First-principles data

(001) Rb2CoF4 surface in I4/mmm, 20.5 Å thin film | PBEsol+DMFT | largest screened d-shell local moment in the paramagnetic phase: 2.932 μ_B | largest instantaneous d-shell magnetic moment: 2.943 μ_B
TiCu2Al in P4mm, neutral missing Ti atom (site 3 of 3), cell size N_atoms = 48 | LDA | density of states N(E) averaged over approximately EF ± 0.4 eV: 0.568 states/eV per atom
WMn4Al in F-43m, Mo substituting for Mn, 1 in 16 | PBEsol | a-axis lattice constant: 6.624 Å | avg. dopant–NN distance (6 neighbors): 2.394 Å | volume change per atom: 2.417 %
Hf2Ga2Al in Fdd2 | r2SCAN+SOC | density of states N(E) averaged over approximately EF ± 0.2 eV: 0.475 states/eV per atom
CsRbTl2I4 in P2/m, neutral antisite Cs on the Rb sublattice, cell size N_atoms = 32 | PBEsol | calculated largest gap near EF: 2.788 eV | calculated occupied-unoccupied gap: 2.788 eV
Zr2V3W in R-3m, neutral antisite Zr on the vanadium sublattice, cell size N_atoms = 24 | r2SCAN+D3(BJ)-ATM+SOC | density of states N(E) averaged over approximately EF ± 0.4 eV: 1.282 states/eV per atom
(010) Au2ZnAl2 surface in Pmmn, 10.8 Å thin film | PBEsol (remark: doubtful) | density of states N(E) averaged over approximately EF ± 0.2 eV: 0.285 states/eV per atom
La3Pt4Ge2 in C2/m, (001) surface, 16.5 Å film | HSE06 (remark: doubtful: it includes the strain energy of another functional's geometry) | E_surf: 0.86 J/m²
MgZn3O4 in Pmmm | MS-B86bl | atomic volume: 10.0 A^3/atom
Ti2MoBi in P4/mmm, neutral missing Bi atom, cell size N_atoms = 32 | PBEsol | density of states N(E) averaged over approximately EF ± 0.4 eV: 0.734 states/eV per atom
Nb4VMn5 in P4/mmm | MACE-MPA-0 (machine-learned potential) | ΔHf: -0.16 eV per atom
(100) SrFeCoSi2 surface in I-4m2, 9.9 Å thin film | PET-OMat-S (machine-learned potential) | E_surf: 1.55 J/m²